Simulation summary

| Crystal | Space group | Case | Functional | Remark | Result |
|---|---|---|---|---|---|
| initially bare Si0.5Ge0.5(100), with buckled dimers (p(2×2)), after adsorbing 0.8 HF per nm² | - | removal of one surface atom as SiF(g), cell area 1.23 nm² | r2SCAN+rVV10 | not checked against measurements; an upper bound; one random arrangement of the alloy | E_removal (easiest site found, any ligands from the surface) 5.60 eV |
| post-reactive complex for AlH(CH3)2 + Si2Cl6 → Al(SiCl3)(CH3)2 + SiHCl3 (silylation, gas phase) | - | spin singlet | ωB97X-D3(BJ) | - | d(Si–H) for the bond formed by the reaction 1.46 Å; Si-H MBO (bond formed on reaction) 0.93 |
| AlN(10-10) passivated with one NH2 group on every outermost Al and one H atom on every outermost N | - | band of the wag of CH2 bonded to C and N (2 modes per cell) at the reacting site after the step N-H* + Hf(NEtMe)4 → N-Hf(NEtMe)3* + HNEtMe, simulation cell of 0.9 nm² | r2SCAN+rVV10 | noisy force constants; the product may have lower forms | participation of the named motion in the band 71 % |
| Ge–Si bond-breaking step in the wet etching of SiGe (modeled by the Ge(SiH3)(OH)2-SiH3 cluster) by aqueous HF with HCl | - | alternative to the most favorable pathway found, direct with no intermediate adduct, 3 additional explicit H₂O, 1 M preformed etchant complex | PBE0-D3(BJ)/SMD//B3LYP-D4 | this method missed its lab check; ωB97M-V's barriers for Ge and SiGe are far above those from measured etch rates | Gibbs free energy of activation ΔG‡ at 25 °C for the greatest climb from the reactants or any previously reached minimum 150.0 kJ mol⁻¹ |
| Al_In + H near the interface of amorphous Al2O3 on amorphous In3GaZn2O8 | - | d_int = 2.3 Å (in a-In3GaZn2O8, from interface #1) | HISS | one site in one model; one charge is only metastable; the same calculation in HSE06 missed its lab check | thermodynamic transition level ε(+1/0) relative to the valence band maximum of amorphous In3GaZn2O8 4.80 eV |
| 4H-SiC | P63mc | interstitial titanium, 4H polytype, charge 0, spin 1, about Cs symmetry, nucleus: Si with 4 C at 1.80 to 1.98 Å and 1 Ti at 2.20 Å, 2.2 Å from the atom with the most spin | r2SCAN on HSE06 geometries | the ground state is unsure | net unpaired spin inside the atomic Voronoi polyhedron 0.029 electrons |
| the reaction MoCl5* → MoCl4* + Cl* on Mo(110) precovered with 23.2 B per nm² | - | 1.12 nm² cell | harmonic transition-state theory on RPBE//rev-vdW-DF2 | the saddle is mainly another motion than the bond's breaking; further bonds break past the saddle | lg(k_fwd/s⁻¹) at 200 °C 6.9; lg(k_fwd/s⁻¹) at 300 °C 7.8; lg(k_fwd/s⁻¹) at 400 °C 8.4; log10 of the reactive sticking probability at 300 °C -7.1 |
| clean Co(0001) compared with amorphous SiO2 with an OH density of 4.1 nm⁻² | - | initial uptake of MoCl5 after the inhibitor acetylacetone (enol) (100 Pa; a full layer wherever it stays), precursor partial pressure 10 Pa | transition-state theory on optB88-vdW//r2SCAN+rVV10 (no better than guessing on published processes) | r2SCAN+rVV10 missed its lab check on sticking probabilities; first steps on ideal surfaces, not a film's selectivity; one patch of a glass that a learned potential made; the limits are for a further step that takes 1 s or no time; the slab has a lower form; this approach missed its lab check on selectivity; uptake on Co(0001) is rough; uptake on SiO2 may be too low | lower limit of log_10[R_uptake(Co(0001))/R_uptake(SiO2)] at 250 °C -6.6; lower limit of log_10[R_uptake(Co(0001))/R_uptake(SiO2)] at 400 °C -8.3; maximum log10 ratio of uptake rates, Co(0001) over SiO2, at 250 °C (upper bound) 0.0; maximum log10 ratio of uptake rates, Co(0001) over SiO2, at 400 °C (upper bound) 0.4 |
| non-polar orthorhombic (Pbcn) HfO2 with In on 12.5% of the cation sites and compensating vacancies on 3.12% of the O sites | - | stress-free, one quasi-random Hf28In4O62 cell | DFT-PBEsol | not checked against measurements | shortest pseudocubic lattice parameter 4.932 Å; intermediate-length cell edge in the pseudocubic setting 5.216 Å; longest edge of the pseudocubic cell 5.692 Å |
| freestanding Hf0.5Zr0.5O2 membrane with (111) faces and 5 cation layers, derived from the polar oIII polymorph (Pca2_1) | - | polarization along the c axis, alternating Hf/Zr layers, coverage of 6 H2O per 45 Å² on each surface | PBEsol on r2SCAN+rVV10 geometries | not checked against measurements; some molecules are loosely bound and turn easily; sensitive to the arrangement of H | vacuum level step across the film (positive-polarization side minus negative-polarization side) -2.54 eV |
| rearranged model of amorphous SiO2 with OH termination in which chlorine replaces 0.7 OH groups per square nanometer | - | reaction OH(surface) + HCl(g) → Cl(surface) + H2O(g), cell area 1.45 nm² | HSE06//r2SCAN+rVV10 | not checked against measurements; one patch of a glass that a learned potential made | cumulative average reaction energy up to this coverage, starting from zero 0.19 eV |
| am-InGaZnO4 | - | O atom (neighbours Ga at 1.81 Å (which has 4 O), In at 2.14 Å (5 O), In at 2.60 Å (6 O); 2.55 Å from the defect) at interstitial H (charge -1; as H on metal; nearest metals Ga at 1.6 Å, In at 2.1 Å, In at 2.7 Å, Zn at 3.3 Å and In at 3.4 Å) | LAK ΔSCF on r2SCAN geometries | not checked against measurements; a learned potential made the glass; usually not the lowest form at this charge; without the cell's charged background, about 0.2 eV higher per unit of positive charge | ΔE_B(O 1s) with respect to the pristine-film O average -0.85 eV |
| H3O⁺-assisted cleavage of the Si–N bond of Si(NH2)2(OH)-N(SiH3)2 (a Si3N4 model cluster) by HF in water | - | 3 additional explicit water molecules, 1 M preassociated etchant, associative pathway | ωB97M-V/SMD//B3LYP-D4 | this method missed its lab check; probably overstates the barrier, as another protonated group would leave first; ωB97M-V's Si-N barriers are far below those from measured etch rates | contribution of the gas-phase electronic energy to Δ‡G at T = 25 °C 45.0 kJ mol⁻¹; ΔΔG‡_solv (continuum model, 25 °C) 0.9 kJ mol⁻¹; ZPE correction to the activation free energy at 25 °C -7.7 kJ mol⁻¹; ΔH_therm contribution to ΔG‡(25 °C) -5.3 kJ mol⁻¹; entropic contribution (−TΔS‡) to the Gibbs free energy of activation at 25 °C 10.8 kJ mol⁻¹ |
| SiH3F adsorbed on Si-terminated C49-TiSi2(021) (axes a < c < b) | - | - | rev-vdW-DF2 | - | nearest-neighbour distance from adsorbate Si to surface Si 2.89 Å; shortest interfacial Si–Ti bond, adsorbate Si to surface Ti 3.15 Å; shortest interfacial H–Ti bond, adsorbate H to surface Ti 1.91 Å; d_F–Si of the adsorbed species 1.63 Å; max. Si-H bond length (adsorbate) 1.54 Å |
| rock-salt MgO with 1 Be for Mg in 16 formula units | - | (001) film at 0% biaxial strain, space group R3m, pseudocubic axes a ≤ b, single domain at 0 K and fixed strain | DFT (LDA) | the same calculation in r2SCAN+rVV10 missed its lab check; r2SCAN+rVV10 misses the rise in permittivity seen in real (Be,Mg)O films | Tr(ε_static)/3 9.96; out-of-plane ε(0) 9.96; static relative permittivity along the a axis 9.96; ε_b(0) 9.96; total (ionic + electronic) dielectric constant in the c direction 9.96 |
| β-Si3N4(0001) with surface densities of 6.0 nm⁻² for NH2 and 6.0 nm⁻² for NH | - | band of the antisymmetric Si-N stretch of NH bonded to two Si (mixed with the bend of NH bonded to two Si; one mode per cell) at the reacting site before the step N-H* + MoF6 → N-MoF5* + HF, simulation cell of 1.5 nm² | DFT-PBEsol | not checked against measurements; less sure, as it couples to atoms that were held; rough, from few k-points | infrared intensity per cell, sum of the two in-plane polarizations 470 km/mol |
| Ru (0001), bare | - | tricarbonyl(1,3-cyclohexadiene)ruthenium adsorbed, supercell area of 1.01 nm² | r2SCAN+rVV10 | - | E_ads of the molecule (negative = bound) -4.23 eV |
| α-Al2O3 | - | carbon-on-aluminum substitution paired with an oxygen self-interstitial, charge +1, C1 symmetry, local vibrational mode: the highest of 4, mainly a stretch of O-C | DFT-r2SCAN | its lab check passed, but had no case like this | Δω_harm (¹²C→¹³C at defect C) -31.8 cm-1; ¹⁶O → ¹⁸O isotope shift of the harmonic frequency for an O atom 1.38 Å from the defect C atom -7.9 cm-1 |
| dissociation of adsorbed CH3C(CH3)C(CH3)CH3 into CH3C(CH2)C(CH3)CH3* and H* on Al-terminated RuAl(100) | - | - | r2SCAN+rVV10//rev-vdW-DF2 | the same calculation in rev-vdW-DF2 missed its lab check | activation energy from the adsorbed reactant 1.05 eV; transition-state energy referenced to the vapor-phase reactant 0.61 eV |
| W (110), bare | - | (cyclopentadienyl)tris(dimethylamido)hafnium adsorbed on a full inhibitor layer of trimethoxy(propyl)silane (bound by Si(nPr)(OMe)3 → SiC5H13O2* + CH2O* + ½ H2; 2.0 per nm²), supercell area of 1.48 nm² | transition-state theory on r2SCAN+rVV10 | not checked against measurements; with estimated vibrations | Arrhenius E_des for intact molecular desorption at 250 °C 0.81 eV; log10 of the frequency factor for molecular desorption in s⁻¹ at 250 °C 19.1; log10 k_des (k_des in s⁻¹) for desorption of the intact molecule at 150 °C 9.5; log10 k_des (k_des in s⁻¹) for desorption of the intact molecule at 250 °C 11.4; log10 k_des (k_des in s⁻¹) for desorption of the intact molecule at 350 °C 12.6 |
| (Al,Ge):Hf0.5Zr0.5O2, tetragonal P42/nmc, 12.5% Al plus 6.25% Ge cation-site substitution with compensating vacancies on 3.12% of O sites | - | 0 GPa, Hf13Zr13Al4Ge2O62 quasirandom supercell, single configuration | DFT-r2SCAN | the same calculation in r2SCAN+rVV10 missed its lab check; the tetragonal cell is distorted, and is tetragonal only on average | direction-averaged clamped-strain static permittivity 25.4; lowest principal static κ at fixed strain 19.8; intermediate principal value of the clamped static dielectric tensor 25.0; largest principal static relative permittivity ε^S 31.4 |
| pristine monoclinic HfO2(-111) | - | surface Hf atom (bonded to 6 O; 1.4 Å below the surface's top heavy atom; one of 9 alike) | r2SCAN on r2SCAN+rVV10 geometries | - | ground-state q_Bader(Hf) 2.61 e; Bader charge of Hf with the core hole (hole charge included) 2.74 e; CLS_max − CLS_min for Hf 4f7/2 over like atoms (initial state) 0.40 eV |
| amorphous WO3 with 4.1 OH/nm² (model of the native oxide on W) | - | HfI4 adsorbed, supercell area of 1.46 nm² | transition-state theory on r2SCAN+rVV10 | not checked against measurements; one patch of a glass that a learned potential made | Arrhenius E_des for intact molecular desorption at 250 °C 1.17 eV; log10 of the frequency factor for molecular desorption in s⁻¹ at 250 °C 17.8; log10 k_des (k_des in s⁻¹) for desorption of the intact molecule at 150 °C 3.8; log10 k_des (k_des in s⁻¹) for desorption of the intact molecule at 250 °C 6.5; log10 k_des (k_des in s⁻¹) for desorption of the intact molecule at 350 °C 8.3; log10 k_des (k_des in s⁻¹) for desorption of the intact molecule at 450 °C 9.6 |
| polar Pca2_1 Hf0.5Zr0.5O2(001) slab between the (110) faces of two tungsten electrodes shorted together | - | film: ordered alloy of 8 cation planes, electrodes: bcc W strained to the film, interfaces: abrupt, single domain, P reference: cubic fluorite, added O at top interface: 1/6 per outermost cation, P direction: away from top interface | PBEsol with a finer k-mesh on r2SCAN+rVV10 geometries | not checked against measurements; includes any change in the interface's reconstruction | oxidation energy of the stoichiometric interface (relative to O2 at 0 K, uncorrected) -3.84 eV per O added |
| isolated system of one neutral vanadium atom and one neutral gold atom | - | lowest electronic state found, relative to the separated-atom limit | scalar-relativistic MP2 | not checked against measurements | interaction energy at a separation of 1.4 Å 22.63 eV; interaction energy at a separation of 1.6 Å 8.289 eV; interaction energy at a separation of 1.8 Å 1.861 eV; interaction energy at a separation of 2 Å -1.029 eV; interaction energy at a separation of 2.2 Å -2.300 eV |
| TiO2 (rutile) | - | (101) film at -0.5% biaxial strain, space group P21/c, the ideal rutile cell's axes | DFT-PBEsol | the same calculation in PBEsol on the r2SCAN+rVV10 structure missed its lab check; its symmetry isn't settled | optical dielectric constant along the a axis 7.39; b-axis optical permittivity 7.38; ε_∞ along c 8.82 |
| bixbyite In2O3 | Ia-3 | Na on In's site, C2-symmetric In site, neutral, 1e20 defects/cm³ | HSE06 (partly with r2SCAN force constants) + T-matrix and Boltzmann transport | the same calculation in r2SCAN missed its lab check | lattice thermal conductivity reduction at 300 K 17 %; defect-induced thermal resistivity at 300 K 16 m K/kW |
| diamond cubic Si | - | substitutional gold atom paired with interstitial carbon, charge -2, spin 1/2, about Cs symmetry, nucleus: Au with 5 Si at 2.42 to 2.52 Å, part of the defect, 3.48 Å from the atom with the most spin | r2SCAN on HSE06 geometries | transition-metal guests' couplings missed their lab check; another electronic state than HSE06's | isotropic HFCC of gold-197 -15.3 MHz; gold-197 anisotropic hf parameter b (A∥ = a + 2b) 10.2 MHz |
| surface reaction CH3CH2CH2_ads → CH3CHCH2_ads + H_ads on TiN(100), N/Ti termination | - | - | harmonic transition-state theory on rev-vdW-DF2 | this method missed its lab check on barriers | lg(k_fwd/s⁻¹) at 200 °C 3.0; lg(k_fwd/s⁻¹) at 300 °C 4.8; lg(k_fwd/s⁻¹) at 400 °C 6.0; log10 of the reverse rate coefficient in s⁻¹ per surface site at 300 °C, for unit coverages of the reacting species 9.3 |
| wurtzite Al0.75Sc0.25N with 16.7% La on the cation sublattice | - | (0001) layer biaxially strained by +3%, one quasi-random Al28Sc12La8N48 structure, one polar domain | DFT-PBEsol | not checked against measurements | second-order elastic constant C11 195 GPa; second-order elastic constant C12 112 GPa; second-order elastic constant C13 111 GPa; second-order elastic constant C33 149 GPa; second-order elastic constant C44 78 GPa |
| bulk tetragonal (P42/nmc) ZrO2 | - | - | one-shot HSE06 on r2SCAN+rVV10 orbitals and geometries | not checked against measurements | ΔE vs. bulk monoclinic (P21/c) 96.6 meV per cation |
| gas-phase electron-impact dissociative ionization e + MoF3Cl → MoF3⁺ + Cl + 2e | - | - | r2SCAN-D4//ωB97X-D3(BJ) | not checked against measurements | 0 K thermochemical limit for the reaction 12.84 eV |